Relaxed structures from a DFT study of N on Si's site at the Si core of the Frank partial of vacancy type in SiC (P63mc)

They can include metastable forms and reference structures, such as a clean host or a free molecule. Learned potentials proposed many of the starting structures, and made any amorphous part.

The defect in the perfect supercell (C384NSi383, charge +1), relaxed in r2SCAN:
768
Lattice="15.992 -20.1532 0 15.992 20.1532 0 0 0 12.3107" pbc="T T T"
C 16.003 -18.31 0.017
Si 17.769 -17.65 0.001
C 17.768 -15.755 0.002
Si 15.994 -15.124 0.002
C 10.662 -13.228 0
C 15.993 -13.236 0.001
C 21.322 -13.232 0.002
Si 14.216 -12.6 0
Si 19.546 -12.6 0.001
C 8.884 -10.701 0.001
C 14.215 -10.705 0
C 19.546 -10.705 0
Si 10.661 -10.079 0
Si 15.992 -10.08 0
Si 21.323 -10.079 0
C 10.659 -8.189 0.001
C 15.992 -8.192 0
C 21.324 -8.19 0
Si 7.103 -7.555 0.001
Si 12.437 -7.559 0
Si 17.769 -7.56 0
Si 23.1 -7.559 0
C 7.094 -5.658 0.003
C 12.434 -5.664 0.001
C 17.769 -5.665 0
C 23.102 -5.663 0
Si 5.317 -5.035 0.001
Si 10.657 -5.04 0.001
Si 15.991 -5.041 0
Si 21.323 -5.04 0
Si 26.654 -5.04 0
C 10.654 -3.151 0.001
C 15.991 -3.152 0
C 21.325 -3.151 0
C 26.659 -3.15 0
C 5.285 -3.147 0.018
Si 8.877 -2.519 0.002
Si 14.213 -2.52 0
Si 19.546 -2.521 0
Si 24.878 -2.519 -0.001
C 8.881 -0.625 0.001
C 14.214 -0.625 0
C 19.547 -0.626 0
C 24.879 -0.625 0
C 30.201 -0.624 0.004
Si 10.661 -0.001 0
Si 15.992 -0.002 0
Si 21.323 -0.001 0
Si 26.651 0.001 0
C 5.328 1.884 -0.001
C 10.66 1.888 0
C 15.992 1.887 0
C 21.323 1.887 0
C 26.654 1.887 0
Si 7.108 2.519 0.001
Si 12.438 2.519 0
Si 17.769 2.518 0
Si 23.099 2.519 0
Si 28.428 2.52 -0.001
C 7.106 4.412 0.001
C 12.438 4.414 0
C 17.769 4.414 0
C 23.1 4.414 0
C 28.43 4.411 0
Si 5.329 5.033 0.001
Si 10.662 5.038 0
Si 15.992 5.037 0
Si 21.322 5.037 0
Si 26.652 5.037 0
C 10.662 6.927 0
C 15.992 6.927 0
C 21.323 6.927 0
Si 8.885 7.557 0
Si 14.215 7.557 0
Si 19.546 7.556 0
Si 24.876 7.557 0
C 8.886 9.452 0
C 14.216 9.454 0
C 19.545 9.453 0
Si 10.662 10.076 0
Si 15.992 10.072 0
Si 21.321 10.078 0.002
C 10.664 11.966 0
C 15.994 11.964 0.002
C 21.317 11.973 0.004
Si 12.438 12.596 0
Si 17.769 12.586 0
C 12.442 14.492 0.001
Si 16.016 15.121 0.039
Si 14.232 17.652 0.046
C 16.088 17.064 0.164
Si 15.104 -17.65 1.539
C 15.106 -15.755 1.539
Si 13.327 -15.121 1.539
Si 18.655 -15.123 1.539
C 13.328 -13.233 1.539
C 18.657 -13.235 1.539
Si 11.55 -12.598 1.539
Si 16.881 -12.601 1.539
C 11.55 -10.703 1.539
C 16.881 -10.706 1.539
C 22.212 -10.703 1.539
Si 7.995 -10.077 1.539
Si 13.327 -10.08 1.539
Si 18.657 -10.08 1.539
C 7.992 -8.186 1.539
C 13.326 -8.191 1.539
C 18.658 -8.192 1.539
C 23.99 -8.189 1.539
Si 9.771 -7.558 1.539
Si 15.103 -7.56 1.539
Si 20.434 -7.559 1.539
Si 25.765 -7.558 1.539
C 9.765 -5.662 1.539
C 15.102 -5.665 1.539
C 20.435 -5.664 1.539
C 25.768 -5.662 1.539
Si 7.989 -5.037 1.539
Si 13.325 -5.04 1.539
Si 18.657 -5.041 1.539
Si 23.988 -5.04 1.539
C 13.323 -3.151 1.539
C 18.658 -3.152 1.539
C 23.992 -3.151 1.539
C 29.315 -3.153 1.539
C 2.47 -3.088 1.539
C 7.98 -3.148 1.539
Si 6.203 -2.516 1.539
Si 11.546 -2.52 1.539
Si 16.88 -2.521 1.539
Si 22.212 -2.52 1.539
Si 27.536 -2.517 1.539
C 0.889 -0.818 1.538
C 6.214 -0.624 1.539
C 11.548 -0.625 1.539
C 16.88 -0.626 1.539
C 22.213 -0.625 1.539
C 27.543 -0.624 1.539
Si 2.674 -0.054 1.539
Si 7.996 0 1.539
Si 13.326 -0.001 1.539
Si 18.657 -0.002 1.539
Si 23.988 -0.001 1.539
Si 29.311 0.009 1.539
C 2.646 1.844 1.539
C 7.994 1.887 1.539
C 13.326 1.888 1.539
C 18.657 1.887 1.539
C 23.988 1.887 1.539
C 29.317 1.888 1.539
Si 4.437 2.501 1.539
Si 9.773 2.519 1.539
Si 15.103 2.518 1.539
Si 20.434 2.518 1.539
Si 25.763 2.52 1.539
C 4.435 4.398 1.539
C 9.772 4.414 1.539
C 15.103 4.414 1.539
C 20.434 4.414 1.539
C 25.765 4.413 1.539
Si 7.996 5.037 1.539
Si 13.327 5.037 1.539
Si 18.657 5.037 1.539
Si 23.987 5.038 1.539
C 7.996 6.925 1.539
C 13.327 6.927 1.539
C 18.657 6.927 1.539
C 23.988 6.927 1.539
Si 6.219 7.555 1.539
Si 11.55 7.557 1.539
Si 16.881 7.555 1.539
Si 22.211 7.558 1.539
C 11.551 9.453 1.539
C 16.88 9.452 1.539
C 22.21 9.454 1.539
Si 7.997 10.075 1.539
Si 13.326 10.074 1.539
Si 18.657 10.072 1.539
C 13.328 11.966 1.539
C 18.654 11.964 1.539
Si 15.104 12.586 1.539
Si 20.422 12.605 1.539
C 15.103 14.485 1.539
C 20.403 14.522 1.539
Si 13.323 15.109 1.539
Si 18.611 15.12 1.539
N 16.882 17.617 1.539
C 16.088 17.064 2.914
Si 16.016 15.12 3.038
Si 14.232 17.652 3.032
C 16.003 -18.309 3.061
Si 17.769 -17.65 3.077
C 17.768 -15.755 3.076
Si 15.994 -15.124 3.076
C 10.662 -13.228 3.078
C 15.993 -13.236 3.077
C 21.322 -13.232 3.076
Si 14.216 -12.6 3.078
Si 19.546 -12.6 3.077
C 8.884 -10.701 3.077
C 14.215 -10.706 3.078
C 19.546 -10.705 3.078
Si 10.661 -10.079 3.078
Si 15.992 -10.08 3.078
Si 21.323 -10.079 3.078
C 10.659 -8.189 3.077
C 15.992 -8.192 3.078
C 21.324 -8.19 3.078
Si 7.104 -7.555 3.077
Si 12.437 -7.559 3.078
Si 17.769 -7.56 3.078
Si 23.1 -7.559 3.078
C 7.094 -5.658 3.075
C 12.434 -5.664 3.077
C 17.769 -5.665 3.078
C 23.102 -5.663 3.078
Si 5.317 -5.035 3.077
Si 10.657 -5.04 3.077
Si 15.991 -5.041 3.078
Si 21.323 -5.04 3.078
Si 26.654 -5.04 3.077
C 10.654 -3.151 3.077
C 15.991 -3.152 3.078
C 21.325 -3.151 3.078
C 26.659 -3.15 3.077
C 5.285 -3.147 3.059
Si 3.505 -2.501 3.087
Si 8.877 -2.519 3.076
Si 14.213 -2.52 3.078
Si 19.546 -2.521 3.078
Si 24.878 -2.519 3.078
C 3.552 -0.624 3.086
C 8.881 -0.625 3.077
C 14.214 -0.625 3.078
C 19.547 -0.626 3.078
C 24.879 -0.625 3.078
C 30.201 -0.624 3.073
Si 5.335 0 3.08
Si 10.661 -0.001 3.078
Si 15.992 -0.002 3.078
Si 21.323 -0.001 3.078
Si 26.651 0.001 3.078
C 5.328 1.884 3.079
C 10.66 1.888 3.078
C 15.992 1.887 3.078
C 21.323 1.887 3.078
C 26.654 1.887 3.078
Si 7.108 2.519 3.077
Si 12.438 2.519 3.078
Si 17.769 2.518 3.078
Si 23.099 2.519 3.078
Si 28.428 2.52 3.078
C 7.106 4.412 3.077
C 12.438 4.414 3.078
C 17.769 4.414 3.078
C 23.1 4.414 3.078
C 28.43 4.411 3.078
Si 5.329 5.033 3.077
Si 10.662 5.038 3.078
Si 15.992 5.037 3.078
Si 21.322 5.037 3.078
Si 26.652 5.037 3.078
C 10.662 6.927 3.078
C 15.992 6.927 3.078
C 21.323 6.927 3.078
Si 8.885 7.557 3.078
Si 14.215 7.557 3.078
Si 19.546 7.556 3.078
Si 24.876 7.557 3.078
C 8.886 9.452 3.078
C 14.216 9.454 3.078
C 19.545 9.453 3.078
Si 10.662 10.076 3.078
Si 15.992 10.072 3.078
Si 21.321 10.078 3.076
C 10.664 11.966 3.078
C 15.994 11.965 3.076
C 21.317 11.973 3.074
Si 12.438 12.596 3.077
Si 17.769 12.586 3.078
C 12.442 14.492 3.077
C 17.77 14.485 3.08
Si 15.988 20.099 3.085
Si 15.107 -17.652 4.611
C 15.108 -15.756 4.611
Si 13.329 -15.121 4.615
Si 18.658 -15.12 4.616
C 13.328 -13.233 4.616
C 18.657 -13.233 4.615
Si 11.55 -12.598 4.617
Si 16.88 -12.6 4.616
C 11.55 -10.703 4.616
C 16.88 -10.706 4.616
C 22.212 -10.703 4.616
Si 7.995 -10.077 4.616
Si 13.327 -10.08 4.616
Si 18.657 -10.08 4.616
C 7.992 -8.187 4.615
C 13.325 -8.191 4.616
C 18.658 -8.191 4.617
C 23.99 -8.189 4.617
Si 9.771 -7.558 4.616
Si 15.103 -7.56 4.617
Si 20.435 -7.559 4.617
Si 25.766 -7.557 4.617
C 9.766 -5.662 4.615
C 15.101 -5.665 4.617
C 20.436 -5.664 4.617
C 25.77 -5.662 4.617
Si 7.989 -5.04 4.614
Si 13.324 -5.04 4.616
Si 18.657 -5.041 4.617
Si 23.99 -5.04 4.617
C 2.667 -3.154 4.623
C 7.978 -3.15 4.61
C 13.323 -3.152 4.616
C 18.658 -3.152 4.617
C 23.994 -3.151 4.617
C 29.361 -3.146 4.592
Si 6.201 -2.517 4.611
Si 11.546 -2.52 4.616
Si 16.88 -2.521 4.617
Si 22.213 -2.52 4.617
Si 27.558 -2.516 4.605
C 0.896 -0.625 4.622
C 6.215 -0.625 4.616
C 11.547 -0.625 4.616
C 16.88 -0.626 4.617
C 22.213 -0.625 4.617
C 27.546 -0.625 4.615
Si 2.67 0.009 4.623
Si 7.996 -0.001 4.617
Si 13.326 -0.001 4.617
Si 18.658 -0.002 4.617
Si 23.988 -0.001 4.617
Si 29.315 0 4.619
C 2.667 1.888 4.619
C 7.994 1.887 4.616
C 13.326 1.888 4.617
C 18.657 1.887 4.617
C 23.989 1.887 4.617
C 29.321 1.883 4.614
Si 4.445 2.52 4.618
Si 9.773 2.519 4.616
Si 15.103 2.519 4.617
Si 20.434 2.518 4.617
Si 25.764 2.519 4.617
C 4.442 4.411 4.617
C 9.772 4.414 4.617
C 15.103 4.414 4.617
C 20.434 4.414 4.617
C 25.765 4.413 4.617
Si 7.996 5.038 4.616
Si 13.327 5.038 4.617
Si 18.657 5.037 4.617
Si 23.987 5.038 4.617
C 7.996 6.926 4.616
C 13.327 6.928 4.617
C 18.657 6.927 4.617
C 23.988 6.927 4.616
Si 6.219 7.555 4.616
Si 11.551 7.559 4.617
Si 16.88 7.557 4.617
Si 22.211 7.558 4.616
C 11.553 9.456 4.616
C 16.88 9.454 4.617
C 22.209 9.455 4.615
Si 7.997 10.075 4.616
Si 13.329 10.079 4.616
Si 18.657 10.073 4.617
C 13.334 11.975 4.615
C 18.657 11.965 4.617
Si 15.111 12.606 4.607
Si 20.434 12.595 4.617
C 15.121 14.524 4.595
C 20.431 14.491 4.617
Si 13.336 15.119 4.607
Si 18.66 15.108 4.62
Si 16.913 17.652 4.586
C 26.674 -3.149 6.15
Si 16.001 15.119 6.149
C 16 17.007 6.125
Si 14.225 17.639 6.148
C 15.995 -18.27 6.155
Si 17.77 -17.633 6.157
C 17.77 -15.743 6.156
Si 15.993 -15.121 6.154
C 10.662 -13.228 6.155
C 15.991 -13.234 6.154
C 21.323 -13.228 6.155
Si 14.215 -12.599 6.155
Si 19.546 -12.598 6.155
C 8.883 -10.701 6.155
C 14.215 -10.705 6.155
C 19.546 -10.704 6.155
Si 10.661 -10.079 6.155
Si 15.992 -10.08 6.155
Si 21.323 -10.079 6.155
C 10.659 -8.189 6.155
C 15.992 -8.192 6.155
C 21.325 -8.19 6.155
Si 7.107 -7.559 6.155
Si 12.437 -7.559 6.155
Si 17.769 -7.56 6.155
Si 23.101 -7.558 6.156
C 7.104 -5.663 6.155
C 12.434 -5.664 6.155
C 17.768 -5.665 6.156
C 23.104 -5.663 6.156
Si 5.331 -5.041 6.156
Si 10.658 -5.04 6.154
Si 15.991 -5.041 6.155
Si 21.325 -5.04 6.156
Si 26.662 -5.038 6.153
C 5.326 -3.151 6.155
C 10.653 -3.151 6.153
C 15.99 -3.152 6.156
C 21.327 -3.152 6.156
Si 3.557 -2.517 6.161
Si 8.877 -2.519 6.153
Si 14.212 -2.521 6.155
Si 19.547 -2.521 6.156
Si 24.886 -2.519 6.153
C 3.553 -0.625 6.156
C 8.881 -0.625 6.155
C 14.214 -0.625 6.155
C 19.547 -0.626 6.156
C 24.881 -0.625 6.155
C 30.211 -0.624 6.154
Si 0 0 6.16
Si 5.333 0.001 6.156
Si 10.661 -0.001 6.155
Si 15.992 -0.002 6.156
Si 21.324 -0.001 6.156
Si 26.654 -0.001 6.156
C 5.331 1.887 6.156
C 10.66 1.888 6.155
C 15.991 1.887 6.156
C 21.323 1.888 6.156
C 26.656 1.887 6.155
Si 7.109 2.52 6.156
Si 12.438 2.519 6.155
Si 17.768 2.518 6.156
Si 23.099 2.519 6.156
Si 28.431 2.519 6.155
C 7.108 4.413 6.155
C 12.438 4.414 6.155
C 17.768 4.414 6.155
C 23.1 4.414 6.156
C 28.432 4.411 6.155
Si 5.332 5.038 6.156
Si 10.662 5.038 6.155
Si 15.992 5.038 6.156
Si 21.323 5.037 6.155
Si 26.654 5.037 6.155
C 10.662 6.928 6.155
C 15.992 6.928 6.156
C 21.323 6.927 6.155
Si 8.885 7.558 6.155
Si 14.215 7.559 6.155
Si 19.546 7.557 6.156
Si 24.876 7.557 6.155
C 8.887 9.453 6.155
C 14.216 9.457 6.155
C 19.545 9.453 6.156
Si 10.663 10.078 6.155
Si 15.991 10.08 6.154
Si 21.323 10.075 6.155
C 10.667 11.968 6.155
C 15.992 11.976 6.152
C 21.321 11.965 6.155
Si 12.443 12.6 6.154
Si 17.77 12.595 6.156
C 12.452 14.498 6.151
C 17.772 14.492 6.155
Si 15.103 -17.635 7.694
C 15.105 -15.744 7.694
Si 13.327 -15.117 7.694
Si 18.659 -15.116 7.694
C 13.327 -13.23 7.694
C 18.657 -13.23 7.694
Si 11.55 -12.597 7.694
Si 16.88 -12.6 7.694
C 11.549 -10.702 7.694
C 16.88 -10.706 7.694
C 22.213 -10.702 7.694
Si 7.996 -10.078 7.694
Si 13.326 -10.079 7.694
Si 18.657 -10.08 7.694
C 7.994 -8.189 7.694
C 13.325 -8.191 7.694
C 18.658 -8.192 7.694
C 23.992 -8.188 7.694
Si 9.772 -7.559 7.694
Si 15.103 -7.56 7.694
Si 20.435 -7.559 7.694
Si 25.769 -7.556 7.694
C 9.769 -5.664 7.694
C 15.101 -5.665 7.694
C 20.436 -5.664 7.694
C 25.775 -5.66 7.694
Si 7.995 -5.04 7.694
Si 13.324 -5.041 7.694
Si 18.657 -5.041 7.694
Si 23.994 -5.039 7.694
C 2.666 -3.151 7.694
C 7.991 -3.151 7.694
C 13.321 -3.152 7.694
C 18.658 -3.152 7.694
C 24.001 -3.151 7.694
C 29.335 -3.145 7.694
Si 6.219 -2.519 7.694
Si 11.544 -2.52 7.694
Si 16.88 -2.521 7.694
Si 22.217 -2.52 7.694
Si 27.553 -2.517 7.694
C 0.891 -0.626 7.694
C 6.217 -0.625 7.694
C 11.547 -0.625 7.694
C 16.88 -0.626 7.694
C 22.215 -0.626 7.694
C 27.546 -0.624 7.694
Si 2.667 0.003 7.694
Si 7.997 0 7.694
Si 13.326 -0.002 7.694
Si 18.658 -0.002 7.694
Si 23.99 -0.001 7.694
Si 29.319 0.001 7.694
C 2.666 1.887 7.694
C 7.996 1.888 7.694
C 13.325 1.888 7.694
C 18.657 1.888 7.694
C 23.99 1.887 7.694
C 29.321 1.886 7.694
Si 4.444 2.521 7.694
Si 9.774 2.52 7.694
Si 15.103 2.519 7.694
Si 20.434 2.519 7.694
Si 25.765 2.519 7.694
C 4.443 4.413 7.694
C 9.773 4.414 7.694
C 15.103 4.414 7.694
C 20.434 4.414 7.694
C 25.766 4.413 7.694
Si 7.997 5.038 7.694
Si 13.327 5.038 7.694
Si 18.657 5.037 7.694
Si 23.988 5.037 7.694
C 7.997 6.927 7.694
C 13.327 6.929 7.694
C 18.657 6.928 7.694
C 23.988 6.926 7.694
Si 6.22 7.557 7.694
Si 11.551 7.559 7.694
Si 16.88 7.559 7.694
Si 22.211 7.557 7.694
C 11.552 9.455 7.694
C 16.879 9.459 7.694
C 22.21 9.453 7.694
Si 7.998 10.076 7.694
Si 13.328 10.079 7.694
Si 18.657 10.075 7.694
C 13.331 11.972 7.694
C 18.657 11.966 7.694
Si 15.106 12.602 7.694
Si 20.435 12.594 7.694
C 15.113 14.501 7.694
C 20.434 14.49 7.694
Si 13.334 15.119 7.694
Si 18.661 15.112 7.694
Si 16.89 17.639 7.694
C 15.995 -18.27 9.233
Si 17.77 -17.633 9.232
C 17.77 -15.743 9.233
Si 15.993 -15.121 9.235
C 10.662 -13.228 9.233
C 15.991 -13.234 9.234
C 21.323 -13.228 9.233
Si 14.215 -12.599 9.233
Si 19.546 -12.598 9.234
C 8.883 -10.701 9.234
C 14.215 -10.705 9.233
C 19.546 -10.704 9.233
Si 10.661 -10.079 9.234
Si 15.992 -10.08 9.233
Si 21.323 -10.079 9.233
C 10.659 -8.189 9.234
C 15.992 -8.192 9.233
C 21.325 -8.19 9.233
Si 7.107 -7.559 9.233
Si 12.437 -7.559 9.234
Si 17.769 -7.56 9.233
Si 23.101 -7.558 9.233
C 7.104 -5.663 9.233
C 12.434 -5.664 9.234
C 17.768 -5.665 9.233
C 23.104 -5.663 9.232
Si 5.331 -5.041 9.232
Si 10.658 -5.04 9.234
Si 15.991 -5.041 9.233
Si 21.324 -5.04 9.233
Si 26.662 -5.038 9.235
C 5.326 -3.151 9.233
C 10.653 -3.151 9.235
C 15.99 -3.152 9.233
C 21.327 -3.152 9.232
C 26.674 -3.149 9.239
Si 3.557 -2.517 9.227
Si 8.877 -2.519 9.236
Si 14.212 -2.521 9.233
Si 19.547 -2.521 9.233
Si 24.886 -2.519 9.236
C 3.553 -0.625 9.232
C 8.881 -0.625 9.234
C 14.214 -0.625 9.233
C 19.547 -0.626 9.233
C 24.881 -0.625 9.233
C 30.211 -0.624 9.235
Si 0 0 9.228
Si 5.333 0.002 9.232
Si 10.661 -0.001 9.233
Si 15.992 -0.002 9.233
Si 21.324 -0.001 9.233
Si 26.654 -0.001 9.233
C 5.331 1.887 9.233
C 10.66 1.887 9.233
C 15.991 1.887 9.233
C 21.323 1.888 9.233
C 26.656 1.887 9.234
Si 7.109 2.52 9.233
Si 12.438 2.519 9.233
Si 17.768 2.518 9.233
Si 23.099 2.519 9.233
Si 28.431 2.519 9.233
C 7.108 4.413 9.233
C 12.438 4.414 9.233
C 17.768 4.414 9.233
C 23.1 4.414 9.233
C 28.432 4.411 9.234
Si 5.332 5.038 9.233
Si 10.662 5.038 9.233
Si 15.992 5.038 9.233
Si 21.323 5.037 9.233
Si 26.654 5.037 9.233
C 10.662 6.928 9.233
C 15.992 6.928 9.233
C 21.323 6.927 9.233
Si 8.885 7.558 9.233
Si 14.215 7.559 9.233
Si 19.546 7.557 9.233
Si 24.876 7.557 9.233
C 8.887 9.453 9.233
C 14.216 9.457 9.233
C 19.545 9.453 9.233
Si 10.663 10.078 9.233
Si 15.991 10.08 9.234
Si 21.323 10.075 9.233
C 10.667 11.968 9.233
C 15.992 11.976 9.236
C 21.321 11.965 9.233
Si 12.443 12.6 9.234
Si 17.77 12.595 9.232
C 12.452 14.498 9.237
C 17.772 14.492 9.233
Si 16.001 15.119 9.239
Si 14.225 17.639 9.24
C 16 17.007 9.263
Si 15.107 -17.652 10.777
C 15.108 -15.756 10.777
Si 13.329 -15.121 10.773
Si 18.658 -15.12 10.773
C 13.328 -13.233 10.772
C 18.657 -13.233 10.773
Si 11.55 -12.598 10.772
Si 16.88 -12.6 10.773
C 11.55 -10.703 10.772
C 16.88 -10.706 10.772
C 22.212 -10.703 10.772
Si 7.995 -10.077 10.773
Si 13.327 -10.08 10.772
Si 18.657 -10.08 10.772
C 7.992 -8.187 10.774
C 13.325 -8.191 10.772
C 18.658 -8.191 10.772
C 23.99 -8.189 10.772
Si 9.771 -7.558 10.773
Si 15.103 -7.56 10.772
Si 20.435 -7.559 10.772
Si 25.766 -7.557 10.772
C 9.766 -5.663 10.774
C 15.101 -5.665 10.772
C 20.436 -5.664 10.771
C 25.77 -5.662 10.771
Si 7.989 -5.04 10.774
Si 13.324 -5.04 10.772
Si 18.657 -5.041 10.772
Si 23.99 -5.04 10.771
C 2.667 -3.154 10.765
C 7.978 -3.15 10.779
C 13.323 -3.152 10.772
C 18.658 -3.152 10.771
C 23.994 -3.151 10.771
C 29.361 -3.146 10.796
Si 6.201 -2.517 10.777
Si 11.546 -2.52 10.773
Si 16.88 -2.521 10.772
Si 22.213 -2.52 10.771
Si 27.558 -2.516 10.783
C 0.896 -0.625 10.767
C 6.215 -0.625 10.772
C 11.547 -0.625 10.772
C 16.88 -0.626 10.772
C 22.213 -0.625 10.772
C 27.545 -0.625 10.773
Si 2.67 0.01 10.765
Si 7.996 -0.001 10.772
Si 13.326 -0.001 10.772
Si 18.658 -0.002 10.772
Si 23.988 -0.001 10.771
Si 29.315 0 10.769
C 2.667 1.888 10.77
C 7.994 1.887 10.772
C 13.326 1.888 10.772
C 18.657 1.887 10.772
C 23.989 1.887 10.772
C 29.321 1.883 10.774
Si 4.445 2.52 10.77
Si 9.773 2.519 10.772
Si 15.103 2.519 10.772
Si 20.434 2.518 10.772
Si 25.764 2.519 10.771
C 4.442 4.411 10.771
C 9.772 4.414 10.772
C 15.103 4.414 10.772
C 20.434 4.414 10.772
C 25.765 4.413 10.772
Si 7.996 5.038 10.772
Si 13.327 5.038 10.772
Si 18.657 5.037 10.772
Si 23.987 5.038 10.772
C 7.996 6.926 10.772
C 13.327 6.928 10.772
C 18.657 6.927 10.772
C 23.988 6.927 10.772
Si 6.219 7.555 10.773
Si 11.551 7.559 10.772
Si 16.88 7.557 10.771
Si 22.211 7.558 10.773
C 11.553 9.456 10.772
C 16.88 9.454 10.771
C 22.209 9.455 10.774
Si 7.997 10.075 10.772
Si 13.329 10.079 10.772
Si 18.657 10.073 10.771
C 13.334 11.975 10.774
C 18.657 11.965 10.771
Si 15.11 12.606 10.781
Si 20.434 12.595 10.771
C 15.121 14.524 10.794
C 20.431 14.491 10.771
Si 13.336 15.119 10.781
Si 18.66 15.108 10.768
Si 16.913 17.652 10.803
Si 3.504 -2.501 12.301
C 3.552 -0.624 12.302
Si 5.335 0 12.309
C 17.77 14.485 12.309
Si 15.988 20.099 12.303
